We ran r2SCAN+rVV10 on N dopant at the coincidence-site-lattice interface between Mo(110) and two stacked graphene sheets (1 solute atom/1.12 nm², supercell matching 16:22 surface cells, rotation θ = 6.2°, ε(graphene) = -0.1%, -2.6%) (remark: not checked against measurements; an idealized interface, with no sites tried inside the graphene; may not be fully relaxed) and found that its free-surface segregation energy from an interstitial site in bulk Mo (negative if bound) (solute on the graphene fracture surface) is 3.57 eV.